Relaxed structures from a DFT study of interstitial H in amorphous Sn-Zn oxide (Sn:Zn = 2:1)

They can include metastable forms and reference structures, such as a clean host or a free molecule. Learned potentials proposed many of the starting structures, and made any amorphous part.

A periodic cell (HO95Sn38Zn19, charge -1), relaxed in HSE06:
153
Lattice="12.3994 0 0 0 12.3994 0 0 0 12.3994" pbc="T T T"
O 6.319 1.455 0.026
O 1.115 9.029 0.019
O 7.506 8.404 0.176
Sn 5.067 12.26 0.192
O 11.081 11.309 0.281
Zn 9.35 7.67 0.382
O 10.305 3.836 0.542
O 8.454 5.935 0.573
O 3.628 10.726 0.591
O 3.378 1.002 0.838
O 10.95 8.318 1.024
O 0.815 3.449 1.196
O 8.494 10.734 1.231
O 3.669 3.597 1.291
O 8.764 1.303 1.403
Sn 1.53 5.601 1.425
Sn 12.075 9.886 1.386
O 1.229 11.275 1.474
O 5.896 6.407 1.648
O 11.464 1.461 1.655
O 7.399 3.748 1.75
O 3.366 8.197 1.652
Sn 10.017 12.169 1.789
Zn 6.832 1.5 1.974
Zn 9.351 3.087 2.024
Sn 5.447 4.309 1.993
O 5.865 12.087 2.028
Zn 7.501 9.204 2.092
Sn 2.611 9.971 2.257
Sn 8.085 5.587 2.541
O 5.527 9.291 2.573
O 0.262 6.308 2.837
Zn 3.393 2.098 2.867
Sn 0.456 2.346 2.918
H 3.235 5.243 2.933
O 8.267 7.543 2.916
O 0.887 9.16 2.932
O 10.831 10.664 2.884
O 5.37 2.473 3.04
Sn 4.665 7.455 3.077
O 9.639 4.6 3.245
O 1.666 0.81 3.315
O 4.133 5.41 3.266
O 2.008 3.449 3.59
O 9.387 0.192 3.693
Sn 5.622 10.926 3.717
O 3.461 11.063 3.706
O 6.584 5.152 3.774
O 7.652 10.026 3.979
Sn 0.875 7.53 4.232
O 11.489 2.531 4.294
O 3.003 7.827 4.301
Sn 9.496 10.814 4.561
O 6.412 0.07 4.661
O 7.71 2.735 4.696
O 5.805 7.624 4.74
Zn 9.327 1.776 4.786
Zn 10.396 5.441 4.779
Sn 7.844 7.998 4.853
Sn 2.397 0.074 4.994
O 3.826 1.417 4.954
Sn 5.807 1.929 5.023
O 9.686 8.877 5.078
Zn 2.497 4.138 5.275
O 8.57 6.173 5.349
O 11.465 6.975 5.377
Sn 7.282 4.627 5.579
O 1.438 6.07 5.604
O 5.28 10.447 5.719
O 0.685 8.885 5.791
Zn 3.258 6.847 5.991
O 11.018 10.903 6.023
O 5.621 3.603 6.066
O 0.709 0.648 6.194
Sn 12.029 2.462 6.233
O 8.493 11.651 6.249
O 11.246 4.387 6.291
O 10.337 1.417 6.381
O 3.626 5.105 6.433
Zn 5.308 8.62 6.439
Sn 11.163 8.808 6.448
O 1.443 3.196 6.602
O 7.258 8.786 6.597
O 2.478 11.301 6.556
Sn 6.407 11.691 6.771
O 6.344 1.246 6.917
Zn 2.214 9.399 6.9
Sn 0.022 5.813 6.968
O 8.328 3.922 7.15
O 6.442 5.816 7.239
O 3.653 8.184 7.381
Sn 10.068 12.123 7.388
Sn 4.881 4.538 7.804
Sn 1.074 12.01 7.943
Zn 7.461 2.365 7.982
O 11.624 7.377 7.957
O 9.933 9.412 8.007
O 12.099 2.396 8.337
O 3.763 2.872 8.255
O 4.797 11.857 8.28
O 7.338 10.975 8.447
O 0.961 5.043 8.526
O 8.739 7.149 8.475
Sn 7.766 8.984 8.468
O 1.211 10.072 8.455
Sn 1.708 3.124 8.616
Sn 7.884 5.315 8.594
O 9.107 1.233 8.684
O 11.547 12.022 8.719
O 2.129 1.04 8.871
O 5.8 8.768 8.995
O 6.421 3.868 9.099
O 4.254 5.744 9.231
Sn 4.246 1.12 9.258
O 9.575 4.436 9.336
Sn 10.475 2.599 9.448
Sn 4.063 7.658 9.447
Sn 10.348 7.957 9.481
Zn 7.624 0.057 9.638
O 6.282 1.388 9.675
Zn 4.998 10.552 9.721
O 2.033 7.465 9.859
O 8.704 9.146 10.28
Zn 1.384 5.667 10.352
Sn 1.342 9.328 10.363
O 3.465 9.463 10.374
O 11.768 8.864 10.47
O 1.958 3.745 10.559
O 7.674 5.808 10.576
O 11.48 3.795 10.73
O 4.297 2.502 10.844
O 0.972 11.321 10.792
Zn 11.409 11.872 10.812
O 3.814 12.288 10.903
Sn 6.259 3.015 11.025
O 8.769 11.934 11.05
O 10.739 1.347 11.099
O 10.277 6.704 11.097
O 8.293 3.049 11.15
Sn 9.481 4.832 11.389
O 4.946 7.463 11.369
O 6.098 10.887 11.437
Sn 7.966 10.268 11.783
Zn 8.739 1.311 11.866
O 1.195 1.505 11.883
Sn 2.804 2.775 12.124
O 0.582 5.901 12.082
Sn 6.514 6.492 12.069
Zn 12.074 7.524 12.053
O 5.761 4.574 12.21
Sn 2.091 12.092 12.226
Sn 11.84 2.628 12.323
Zn 3.986 8.856 12.282

A periodic cell (HO95Sn38Zn19, charge -1), relaxed in r2SCAN:
153
Lattice="12.3994 0 0 0 12.3994 0 0 0 12.3994" pbc="T T T"
O 6.302 1.484 0.02
O 1.073 8.986 0.021
O 1.666 5.824 0.06
O 7.674 8.418 0.156
O 10.966 11.229 0.205
Sn 5.066 12.294 0.185
O 8.634 5.958 0.561
Zn 0.452 7.176 0.617
O 3.591 10.805 0.583
O 10.291 3.813 0.748
O 3.347 1.1 0.82
H 7.521 3.632 0.805
O 11.095 8.083 1.042
O 3.529 3.79 1.111
O 0.788 3.398 1.212
O 8.389 10.809 1.233
Sn 12.011 9.863 1.296
O 8.772 1.352 1.437
O 1.152 11.301 1.439
O 5.786 6.579 1.543
O 3.309 8.29 1.601
O 11.509 1.317 1.653
O 7.34 3.532 1.752
Sn 9.961 12.163 1.753
Sn 2.091 5.054 1.892
Zn 6.784 1.532 2.038
Sn 5.483 4.545 2.086
Zn 7.528 9.18 2.067
O 5.793 12.185 2.068
Zn 9.279 3.151 2.304
Sn 2.565 10.037 2.255
Sn 9.707 6.216 2.435
O 5.52 9.351 2.491
O 0.761 6.388 2.594
Zn 3.386 2.013 2.703
O 10.757 10.577 2.789
Sn 0.419 2.29 2.903
O 3.788 5.631 2.888
O 8.248 7.583 2.936
O 0.825 9.183 2.898
O 5.182 2.61 3.035
Sn 4.642 7.517 3.008
O 1.754 0.882 3.295
O 2.002 3.596 3.437
O 9.419 0.157 3.675
O 6.319 5.221 3.743
Sn 5.601 10.927 3.721
O 3.421 11.144 3.706
O 9.236 4.479 3.758
O 7.596 10.067 3.964
Sn 0.962 7.584 4.205
O 11.554 2.722 4.277
O 3.021 7.992 4.303
O 7.547 2.503 4.477
Sn 9.485 10.756 4.486
O 6.195 0.141 4.705
O 5.707 7.703 4.746
Sn 7.745 7.985 4.837
Sn 2.388 0.116 5.037
Zn 8.879 1.343 5.092
O 3.65 1.633 5.129
Sn 5.614 2.038 5.08
Sn 7.501 4.496 5.112
O 9.66 8.837 5.052
Zn 2.562 4.107 5.215
Zn 10.236 5.463 5.164
O 11.516 6.972 5.303
O 1.504 6.077 5.506
O 8.442 6.264 5.573
O 5.215 10.444 5.73
O 0.719 8.932 5.754
Zn 3.383 6.86 5.868
O 11.013 10.918 5.928
O 5.816 3.742 6.11
O 8.45 11.829 6.107
O 0.689 0.666 6.181
Sn 11.948 2.481 6.222
O 10.311 1.351 6.37
O 3.676 5.11 6.356
Sn 11.183 8.847 6.383
O 1.388 3.262 6.499
O 11.235 4.445 6.474
Zn 5.31 8.644 6.522
O 7.258 8.909 6.561
O 2.503 11.32 6.584
Sn 6.343 11.729 6.762
O 6.297 1.31 6.945
Zn 2.242 9.402 6.895
O 8.311 4.041 6.97
Sn 0.147 5.862 6.962
O 3.629 8.142 7.383
Sn 10.016 11.991 7.402
O 6.243 6.184 7.672
Sn 4.91 4.652 7.817
Zn 7.483 2.495 7.864
O 11.695 7.484 7.906
O 9.933 9.587 7.931
Sn 1.066 12.017 7.959
O 3.781 2.93 8.171
O 12.109 2.431 8.33
O 4.795 11.865 8.279
O 8.854 7.241 8.412
Sn 7.767 9.017 8.443
O 1.204 10.062 8.424
O 7.455 11.06 8.37
Sn 1.717 3.173 8.514
O 1.078 5.12 8.518
Sn 7.903 5.42 8.493
O 9.052 1.28 8.644
O 11.529 12.07 8.709
O 2.142 1.084 8.825
O 5.768 8.901 8.932
O 6.467 3.887 9.066
Sn 4.25 1.178 9.202
O 9.487 4.358 9.296
O 3.948 5.692 9.308
Sn 10.47 2.572 9.44
Sn 4.093 7.671 9.433
Sn 10.444 8.069 9.453
Zn 7.623 0.14 9.586
O 6.245 1.406 9.699
Zn 4.92 10.597 9.752
O 1.974 7.497 9.853
O 8.709 9.183 10.255
Zn 1.895 5.659 10.401
Sn 1.259 9.313 10.363
O 11.611 9.351 10.372
O 3.436 9.465 10.398
O 1.827 3.703 10.49
O 7.741 5.882 10.549
Zn 11.339 11.627 10.712
O 4.265 2.613 10.78
O 11.358 3.83 10.832
O 0.992 11.327 10.754
O 10.46 6.695 10.949
O 3.802 12.365 10.889
Sn 6.237 3.056 10.989
O 8.716 11.983 11.029
O 10.705 1.308 11.081
O 8.251 3.126 11.335
O 5.056 7.523 11.307
Sn 9.518 4.853 11.375
O 6.037 10.854 11.46
O 1.121 1.494 11.848
Sn 7.94 10.31 11.763
Zn 8.693 1.328 11.902
Sn 2.721 2.769 12.009
Sn 6.633 6.552 12.108
Sn 2.066 12.112 12.199
O 5.879 4.597 12.287
Zn 4.017 8.86 12.267
Sn 11.738 2.561 12.375
Zn 9.55 7.736 12.361

A periodic cell (HO95Sn38Zn19, charge -1), relaxed in HSE06:
153
Lattice="12.3994 0 0 0 12.3994 0 0 0 12.3994" pbc="T T T"
O 6.277 1.478 0.013
O 1.08 9.001 0.024
O 1.66 5.821 0.068
O 7.674 8.418 0.137
O 10.981 11.237 0.22
Sn 5.055 12.286 0.177
O 8.627 5.958 0.557
Zn 0.472 7.195 0.641
O 3.581 10.813 0.581
O 10.261 3.802 0.731
O 3.35 1.09 0.806
H 7.504 3.628 0.801
O 11.107 8.106 1.03
O 3.483 3.757 1.102
O 0.727 3.422 1.241
O 8.407 10.792 1.213
Sn 12.019 9.869 1.304
O 8.768 1.33 1.445
O 1.16 11.298 1.45
O 5.81 6.586 1.557
O 3.329 8.314 1.613
O 11.497 1.324 1.662
O 7.328 3.525 1.746
Sn 9.959 12.151 1.753
Sn 2.08 5.042 1.883
Zn 6.765 1.526 2.017
Sn 5.495 4.555 2.094
Zn 7.527 9.178 2.062
O 5.785 12.172 2.053
Zn 9.259 3.163 2.296
Sn 2.568 10.043 2.255
Sn 9.699 6.22 2.44
O 5.527 9.352 2.517
O 0.789 6.391 2.612
Zn 3.382 2.047 2.672
O 3.798 5.633 2.827
O 10.76 10.578 2.79
Sn 0.416 2.293 2.898
O 8.251 7.591 2.943
O 0.841 9.177 2.898
O 5.181 2.624 3.033
Sn 4.643 7.517 3.009
O 1.757 0.902 3.296
O 2.001 3.604 3.429
O 9.426 0.136 3.674
Sn 5.612 10.936 3.719
O 3.423 11.14 3.702
O 9.225 4.484 3.764
O 6.307 5.205 3.759
O 7.606 10.076 3.971
Sn 0.968 7.583 4.216
O 11.592 2.742 4.285
O 3.021 7.96 4.303
O 7.542 2.52 4.495
Sn 9.489 10.747 4.491
O 6.202 0.149 4.692
O 5.71 7.706 4.736
Sn 7.742 7.987 4.832
Sn 2.396 0.128 5.019
O 9.658 8.838 5.05
Zn 8.865 1.33 5.066
O 3.669 1.617 5.13
Sn 5.62 2.041 5.074
Sn 7.495 4.503 5.125
Zn 2.546 4.114 5.216
Zn 10.232 5.46 5.174
O 11.519 6.973 5.293
O 1.498 6.091 5.537
O 8.433 6.268 5.557
O 5.247 10.46 5.725
O 0.7 8.921 5.766
Zn 3.378 6.857 5.895
O 10.995 10.905 5.94
O 5.821 3.727 6.122
O 8.47 11.838 6.124
O 0.697 0.676 6.172
Sn 11.965 2.496 6.22
O 10.324 1.385 6.332
O 3.692 5.1 6.342
Sn 11.167 8.823 6.38
O 1.398 3.252 6.512
O 11.252 4.448 6.476
Zn 5.318 8.656 6.515
O 2.484 11.325 6.548
O 7.266 8.884 6.563
Sn 6.352 11.738 6.76
O 6.32 1.304 6.926
Zn 2.231 9.407 6.9
O 8.297 4.064 6.985
Sn 0.146 5.86 6.973
O 3.636 8.155 7.384
Sn 10.057 12.066 7.362
O 6.238 6.158 7.678
Sn 4.902 4.649 7.816
Zn 7.463 2.514 7.869
O 11.682 7.455 7.897
O 9.94 9.512 7.928
Sn 1.084 12.028 7.933
O 3.779 2.93 8.19
O 12.103 2.44 8.327
O 4.797 11.886 8.276
Sn 7.776 9.012 8.437
O 7.422 11.043 8.36
Sn 1.721 3.168 8.515
O 1.079 5.105 8.513
Sn 7.882 5.413 8.518
O 8.823 7.221 8.452
O 1.259 10.104 8.451
O 9.093 1.274 8.627
O 11.55 12.057 8.675
O 2.145 1.085 8.815
O 5.778 8.882 8.934
O 6.446 3.889 9.083
Sn 4.256 1.179 9.21
O 9.454 4.322 9.32
O 3.944 5.71 9.286
Sn 10.482 2.576 9.45
Sn 4.099 7.677 9.434
Sn 10.44 8.059 9.442
Zn 7.639 0.139 9.554
O 6.252 1.413 9.694
Zn 4.932 10.592 9.734
O 1.987 7.511 9.863
O 8.71 9.207 10.244
O 11.634 9.321 10.343
Zn 1.898 5.66 10.4
Sn 1.27 9.32 10.369
O 3.45 9.46 10.398
O 1.839 3.689 10.482
O 7.717 5.85 10.568
Zn 11.361 11.639 10.718
O 4.271 2.608 10.777
O 11.344 3.825 10.845
O 0.992 11.322 10.79
O 10.426 6.685 10.929
O 3.795 12.378 10.891
Sn 6.23 3.055 10.997
O 8.686 11.991 11.034
O 10.711 1.316 11.079
O 5.061 7.507 11.307
O 8.225 3.126 11.361
Sn 9.497 4.845 11.381
O 6.031 10.853 11.465
Sn 7.93 10.31 11.752
Zn 8.68 1.328 11.911
O 1.12 1.504 11.89
Sn 2.727 2.751 11.989
Sn 6.632 6.549 12.118
Sn 2.066 12.114 12.216
O 5.862 4.593 12.309
Zn 4.021 8.857 12.262
Sn 11.721 2.567 12.39
Zn 9.558 7.727 12.36

A periodic cell (O95Sn38Zn19), relaxed in r2SCAN:
152
Lattice="12.3994 0 0 0 12.3994 0 0 0 12.3994" pbc="T T T"
O 2.179 5.626 0.111
O 7.501 8.324 0.191
O 10.9 11.111 0.214
Sn 5.02 12.238 0.158
O 3.553 10.748 0.56
O 10.281 3.663 0.652
O 8.983 5.958 0.728
Zn 1.589 7.327 0.683
O 3.317 0.948 0.788
O 0.784 3.322 1.235
O 10.719 8.095 1.207
O 8.321 10.722 1.249
O 8.78 1.245 1.349
O 3.522 3.486 1.335
Sn 11.907 9.751 1.316
O 1.105 11.239 1.368
O 3.243 8.285 1.543
O 11.551 1.2 1.664
O 5.833 6.532 1.654
O 7.143 3.331 1.751
Sn 9.932 12.112 1.772
Zn 6.873 1.422 1.925
Zn 8.943 3.677 2.014
Sn 2.146 4.852 2.021
Zn 7.463 9.121 2.088
O 5.734 12.18 2.057
Sn 5.588 4.461 2.273
Sn 2.534 10.075 2.256
O 0.965 6.411 2.397
Sn 9.974 6.655 2.444
O 5.421 9.328 2.484
Zn 3.45 1.817 2.615
O 0.8 9.164 2.824
Sn 0.347 2.257 2.943
O 3.85 5.526 2.945
O 10.714 10.574 2.86
Sn 4.578 7.47 3.025
O 8.347 7.65 3.004
O 5.077 2.581 3.25
O 9.811 4.841 3.249
O 1.777 0.907 3.339
O 1.771 3.62 3.643
O 9.307 0.17 3.692
Sn 5.58 10.906 3.717
O 3.39 11.156 3.714
O 6.408 5.249 3.899
O 7.544 10.029 3.998
O 11.21 6.983 4.058
Sn 0.775 7.544 4.067
O 11.378 2.524 4.305
O 2.905 7.899 4.27
Sn 9.386 10.798 4.563
O 6.216 0.109 4.686
Zn 9.236 1.798 4.686
O 7.632 2.786 4.724
O 5.698 7.706 4.717
Sn 7.755 7.957 4.896
Zn 10.267 5.432 5.02
Sn 2.371 0.136 5.096
Sn 5.714 1.992 5.097
O 9.64 8.887 5.207
O 3.624 1.655 5.37
Zn 2.768 3.575 5.378
Sn 7.195 4.68 5.585
O 1.162 6.239 5.575
O 8.527 6.215 5.565
O 0.496 8.889 5.636
O 5.144 10.438 5.718
Zn 3.129 6.745 5.824
O 10.95 11.06 6.014
O 0.676 0.744 6.228
O 5.558 3.642 6.218
O 8.369 11.641 6.245
Sn 11.889 2.496 6.258
O 10.171 1.504 6.37
O 11.145 4.481 6.409
O 3.428 5.043 6.439
Zn 5.179 8.604 6.447
Sn 11.136 9.069 6.536
O 1.238 3.428 6.637
O 7.143 8.823 6.602
O 2.336 11.236 6.563
Zn 2.065 9.31 6.788
Sn 6.295 11.679 6.775
O 6.285 1.248 6.94
Sn 0.169 5.649 7.138
O 8.187 3.974 7.221
O 3.487 8.098 7.318
O 6.278 5.931 7.401
Sn 9.906 12.214 7.393
O 11.509 7.34 7.704
Sn 4.748 4.622 7.878
Zn 7.322 2.424 8.014
O 9.831 9.485 8.035
Sn 0.947 11.955 7.972
O 4.68 11.886 8.238
O 3.635 2.914 8.273
O 0.927 9.934 8.295
O 11.964 2.422 8.356
O 8.671 7.165 8.48
Sn 7.665 8.975 8.481
O 7.215 10.971 8.487
O 8.977 1.235 8.695
Sn 1.569 3.063 8.662
Sn 7.804 5.348 8.699
O 11.422 12.051 8.694
O 0.983 5.039 8.761
O 2.04 1.01 8.851
O 5.643 8.8 8.917
Sn 4.194 1.17 9.234
O 6.283 3.998 9.241
O 3.899 5.741 9.327
O 9.543 4.458 9.369
Sn 3.927 7.72 9.407
Sn 10.361 7.948 9.392
Sn 10.341 2.571 9.524
Zn 7.513 0.083 9.64
O 6.23 1.465 9.619
Zn 4.852 10.579 9.662
O 1.865 7.44 9.897
O 8.6 9.053 10.322
Sn 1.108 9.258 10.299
O 11.488 9.278 10.321
O 3.297 9.496 10.309
Zn 2.015 5.579 10.502
O 1.83 3.624 10.585
O 0.905 11.268 10.653
Zn 11.181 11.546 10.694
O 11.419 3.725 10.835
O 7.735 5.866 10.759
O 3.762 12.285 10.85
O 4.268 2.52 10.88
O 10.462 6.666 10.917
O 8.668 11.866 10.999
O 10.675 1.206 11.076
Sn 6.242 3.042 11.117
O 8.303 3.025 11.141
O 4.895 7.524 11.315
Sn 9.612 4.825 11.46
O 5.921 10.71 11.479
O 1.116 1.421 11.836
Sn 7.854 10.233 11.79
Zn 8.684 1.256 11.863
Sn 2.711 2.713 12.095
Sn 6.414 6.519 12.136
Sn 2.002 12.025 12.114
Zn 9.386 7.703 12.194
Zn 4.159 9.03 12.213
O 6.343 1.327 12.315
O 5.727 4.597 12.318
Sn 11.737 2.424 12.377
O 0.901 8.927 12.37
